LAK ΔSCF on r2SCAN geometries run on melt-quenched amorphous InGaZnO₄ (quench rate 3 K/ps), Ga atom (neighbours O at 1.78, 1.81, 1.86 and 2.00 Å; nearest metal Ga at 2.76 Å; 3.74 Å from the defect) at an O vacancy (charge +2; the missing O was bonded to 2 In, 1 Ga and 1 Zn; nearest metals Zn at 2.0 Å, In at 2.4 Å, Ga at 2.6 Å, In at 2.8 Å and Zn at 3.2 Å) (remark: not checked against measurements; a learned potential made the glass; without the cell's charged background, about 0.2 eV higher per unit of positive charge) finished: Ga 2p BE shift vs. mean Ga BE of the defect-free film = 0.37 eV